Computed values

* Hf2S3, (010) surface slab, thickness of about 11 Å, with substitution of the outermost S by O: hybrid DFT (HSE06) electronic density of states near the Fermi level (within about 0.2 eV) 0.298 states/eV per atom
* Ag5Au6Sn, (010) surface slab, ~9 Å thick ({11-20} of the parent hexagonal lattice), outermost Ag replaced by Cu: DFT (LDA) electronic density of states near the Fermi level (within about 0.2 eV) 0.284 states/eV per atom